gaseous SbHBr2 (name: dibromohydridoantimony) was studied in CCSD(T)//ωB97X-D3(BJ) (remark: not checked against measurements), where its ionisation energy (vertical) equals 9.74 eV, its adiabatic IE with rearrangement upon ionization equals 9.07 eV, its EA_vert equals 0.45 eV, its adiabatic EA equals 1.95 eV and its anion vertical electron detachment energy (VEDE) equals 3.55 eV. Within r²SCAN, an O atom (bonded to 4 In; 3.12 Å from the defect) at an O vacancy (charge +2; the missing O was bonded to 3 In; nearest metals In at 2.4 Å, In at 2.6 Å, In at 2.8 Å, In at 3.8 Å and In at 3.9 Å) in a-In₂O₃ (remark: such values missed their lab check; a learned potential made the glass) is found to have a C_Q(¹⁷O) of -3.83 MHz and a quadrupole asymmetry parameter η of 0.62. Within HSE06 ΔSCF, a Si atom (bonded to 1 H at 1.50 Å and 4 O at 1.68 to 1.76 Å; bonded to the added H; 3.2 Å into the amorphous SiO2 from the interface) at interstitial H (charge -1; 4.5 Å into the amorphous SiO2 from the interface) in a stack of SiO2 on Si(001) (model 3) (remark: atoms' shifts narrowly missed their lab check; one small model of the interface; the frozen core made Si's shifts 12% too large in test molecules; includes this model's interface dipole) is found to have a ΔBE(Si 2p) vs. the interior mean of defect-free Si of 1.70 eV. Within r²SCAN-D4//ωB97X-D3(BJ), the gas-phase reaction Ru(chd)(CO)2 + Si(OOH)(OSiH3)3 → RuH(OOSi(OSiH3)3)(chd)(CO)2 (second reactant: a molecular model of a hydroperoxide; surface modeled: silica; chd: 1,3-cyclohexadiene) (remark: not checked against measurements; a species has a lower, rearranged form) is found to have a heat of reaction ΔH at 298 K of -47.8 kJ/mol. magnesium- and niobium-codoped wurtzite GaN, with 8.33% and 4.17% of cation sites occupied, respectively (zero stress, one Ga₄₂Mg₄Nb₂N₄₈ special quasirandom structure (SQS), single-domain) was studied in r²SCAN (remark: the same calculation in r2SCAN+rVV10 missed its lab check), where its piezoelectric modulus d33 equals 3.4 pm/V, its piezoelectric modulus d31 equals -1.6 pm/V, its piezoelectric modulus d15 equals -2.9 pm/V and its thin-film piezoelectric coefficient d33,f along c, substrate-clamped equals 2.49 pm/V. Within r²SCAN + transition-state theory with a kT/h prefactor, a dangling bond on an N atom bonded to two Si, near the Si₃N₄–Si(001) interface (0.5 Å into the amorphous Si3N4 from interface 2, total charge 0, reaction: N• + H2 → N-H + H) (remark: one path at one site in one model; the released atom ends up bonded, not free; a carrier stays in the bands, so the reacting atoms have another charge; not checked against measurements) is found to have a log₁₀ of the forward reaction rate (s⁻¹) including zero-point energy at 125 °C of 10.7, a log₁₀ of the forward reaction rate (s⁻¹) including zero-point energy at 400 °C of 11.9, a common logarithm of the zero-point-corrected back-reaction rate in s⁻¹ at 125 °C of -5.8 and a common logarithm of the zero-point-corrected back-reaction rate in s⁻¹ at 400 °C of 2.1. Within optB88-vdW//rev-vdW-DF2, scission of surface-bound CHCHCHC into surface-bound CHCHC and CH on Ir(111) (remark: the same calculation in rev-vdW-DF2 missed its lab check) is found to have an energy barrier for the surface reaction from the adsorbed initial state of 0.94 eV. Nb-doped β-Ga₂O₃ (C2/m, 8.33% of Ga sites substituted, 3.2×10²¹ cm⁻³) (neutral impurity under periodic boundary conditions, site surrounded by 6 O, site-symmetry group m (C_s), cell held at the undoped r2SCAN lattice, without spin-orbit coupling) was studied in HSE06 on r²SCAN geometries (remark: not checked against measurements; one dopant per cell can't show mixed charge states), where its ratio of free-carrier concentration in the host bands to dopant concentration equals 0.00. A free-standing 3.96 nm thick (110) film of CuAl2 (space group I4/mcm) (37 atomic layers, both faces Al-terminated and cut 1.35 Å above the next Al layer) was studied in r²SCAN, where its relaxed interlayer spacing d_1,2 (layers numbered from the top) equals 1.240 Å, its relaxed interlayer spacing d_2,3 (layers numbered from the top) equals 0.900 Å and its relaxed interlayer spacing d_3,4 (layers numbered from the top) equals 0.703 Å. Within G0W0 from r²SCAN + r²SCAN relaxation energies, an erbium dopant on a carbon site in zinc-blende silicon carbide (remark: a lower state may be missing; a charge may not be stable; a doubtful quasiparticle; not converged with the cell's size; not checked against measurements; 4f levels left out) is found to have a (+1/+2) charge transition level above the VBM of 1.90 eV. A random distribution of silicon vacancies in dihafnium silicide (Hf₂Si) (space group #140) (concentration 19% on the silicon sublattice, 6.2 per 100 sites overall, frozen ions, orientationally averaged) was studied in r²SCAN + Kubo-Greenwood on PBEsol geometries (remark: not checked against measurements), where its residual resistivity ρ_0 equals 114 μΩ-cm and its ρ_res/c (c = defect concentration) equals 18 μΩ cm per % of sites. The reaction [C2H3O2]* + MoCl5 → Cl* + [C2H3O2]MoCl4* at a full inhibitor layer of acetic acid (bound by AcOH + OH* → C2H3O2* + H2O; 5.4 per nm²) on amorphous Al2O3 with 7.2 OH per nm² (1.11 nm² cell, gas at 10 Pa) was studied in transition-state theory on HSE06-D3(BJ)//r²SCAN+rVV10 (remark: not checked against measurements; an unconfirmed saddle; one patch of a glass that a learned potential made; other bonds change too; the reference layer relaxed to a lower form; the slab has a lower form; with estimated vibrations), where its Arrhenius activation energy of the reaction from the adsorbed state at 400 °C equals 2.31 eV, its log10 k_fwd (k_fwd in s⁻¹, adsorbed reactant) at 400 °C equals -4.1, its log10 of the reverse rate constant in s⁻¹ at 400 °C equals 3.9 and its log10(forward TOF / s⁻¹) at 400 °C, without the back reaction equals -11.1. gaseous Ge(SiCl3)Cl3 (name: trichloro(trichlorosilyl)germane) was studied in PBE0-D3(BJ)//ωB97X-D3(BJ) (remark: not checked against measurements), where its first adiabatic ionization energy equals 9.79 eV, its EA_vert equals 0.53 eV, its adiabatic EA equals 1.88 eV and its anion vertical electron detachment energy (VEDE) equals 3.67 eV. Within HSE06 on r²SCAN geometries, a Zn atom (bonded to 4 O at 1.94 to 2.06 Å) in amorphous indium gallium zinc oxide with an atomic ratio of In:Ga:Zn = 1:1:4 (quenched sample no. 2, free of defects) (remark: such values missed their lab check; a learned potential made the glass) is found to have a ⁶⁷Zn C_Q of 12.9 MHz. Within r²SCAN+rVV10, the reaction SiMe3(NMe2) → C5H14NSi* + H* (by C-H scission, on the surface's metal atoms; SiMe3(NMe2) = (dimethylamino)trimethylsilane) on Mo(110), with half a layer of O in threefold hollows (2×1) (1.12 nm² cell) (remark: not checked against measurements) is found to have an energy of the adsorbed products relative to the separated reactants, with surface annealing of -0.57 eV. InTe (space group Fm-3m) was studied in PBEsol + Boltzmann transport with electron-phonon scattering (remark: the same calculation in r2SCAN missed its lab check on Hall coefficients for a constant mean free path; without dispersion, so weakly bound layers or chains may lie too far apart; the phonons aren't converged), where its weak-field ordinary Hall coefficient at 295 K equals -3.28 ×10⁻¹⁰ m³/C and its lattice-scattering-limited Hall mobility at 295 K equals 18 cm²/Vs. [Hf(HPO₄)(OH)₄(H₂O)]²⁻ dissolved in water (octahedral, singlet, ligand bound by 1 phosphoryl O, protonated at phosphoryl O; ligand, in any protonation state: phosphate) was studied in B3LYP-D4/C-PCM with no outer waters, where its highest ν_harm equals 3845 cm-1. An O atom (bonded to 1 In and 2 Ga at 1.82 to 2.11 Å) in amorphous indium gallium zinc oxide with an atomic ratio of In:Ga:Zn = 2:1:1 (quenched sample no. 3, free of defects) was studied in HSE06 on r²SCAN geometries (remark: such values missed their lab check; a learned potential made the glass), where its C_Q(¹⁷O) equals 3.59 MHz. the aqueous cleavage of the Si-Si bond of Si(OH)-Si under the dimer of a nine-atom cage cut from Si(100) and capped with H (a cluster model of silicon) by OH⁻ (3 further explicit waters, etchant at 1 mol/L, associative path) was studied in LC-ωPBE-D3(BJ)/SMD//B3LYP-D4 (remark: this method missed its lab check), where its ΔG of the reactant complex vs. separated reactants (25 °C) equals -13.2 kJ/mol, its G_rel of the Si–O bond-forming, H-transfer transition state TS1 (25 °C, zero at separated reactants) equals 41.1 kJ/mol, its ΔG of the first intermediate (adduct) vs. separated reactants at 25 °C equals 19.9 kJ/mol, its ΔG(TS2, Si–Si cleavage) vs. separated reactants at 25 °C equals 27.6 kJ/mol, its second-intermediate free energy referenced to the free reactants (bond broken, entering group bonded to the centre, 25 °C) equals 7.7 kJ/mol and its TS3 free energy referenced to the free reactants (H transfer, 25 °C) equals 13.8 kJ/mol. Within HSE06 on r²SCAN geometries, the P6₃mc phase of ZnO with 2.08% of its zinc atoms replaced by germanium (8.8×10²⁰ cm⁻³) (neutral dopants arranged periodically, fixed undoped r2SCAN cell, without spin-orbit interaction) (remark: not checked against measurements) is found to have a free electrons per dopant of 2 and a theoretical energy gap of the pure host crystal of 2.513 eV. cubic SiC (3C, F-43m) doped with 7.6×10²⁰ cm⁻³ In (1.56% of the C sites) (neutral dopants arranged periodically, fixed undoped r2SCAN cell, without spin-orbit interaction) was studied in LAK on r²SCAN geometries (remark: not checked against measurements), where its theoretical change in E_g with doping (host-like valence edge to host-like conduction edge) equals 0.097 eV. an adlayer of ScCp on Sc/Si-terminated ScSi(010) (axes c < a < b) (in-plane cell area 1.16 nm²) was studied in rev-vdW-DF2 (remark: at best metastable in rev-vdW-DF2), where its Φ(θ = 5.2 nm⁻²) equals 2.85 eV and its adsorbate Bader charge, averaged over the adlayer, at 5.2 adsorbates/nm² equals -0.01 e. A C atom (in a molecule with no bond to the surface; bonded to 3 H and Hf) of intact adsorbed Hf(MeCp)2Me(OMe) on low-cristobalite SiO₂ (101) facet terminated by single silanols at 4.9/nm² (adsorbed at a surface density of 0.61 × 10¹⁴ per cm²) was studied in r²SCAN ΔSCF on r²SCAN+rVV10 geometries (remark: not checked against measurements), where its core-level C 1s binding-energy shift (relative to C bonded to 3 H and Hf in gaseous Hf(MeCp)2Me(OMe)) equals 0.31 eV, its initial-state part of the C 1s shift (relative to C bonded to 3 H and Hf in gaseous Hf(MeCp)2Me(OMe)) equals 0.79 eV and its final-state (screening) part of the C 1s shift (relative to C bonded to 3 H and Hf in gaseous Hf(MeCp)2Me(OMe)) equals -0.48 eV. Within optB88-vdW//r²SCAN+rVV10, the reaction Hf(MeCp)2Me(OMe) → Hf(MeCp)2Me* + OMe* (Hf(MeCp)2Me(OMe) = methoxo(methyl)bis(methylcyclopentadienyl)hafnium) on clean (100)-oriented TiN surface (A = 1.16 nm² per cell) (remark: r2SCAN+rVV10 missed its lab check on barriers) is found to have an activation barrier from the adsorbed state of 1.00 eV and a ΔE_TS (vs. separated reactants) of -0.34 eV.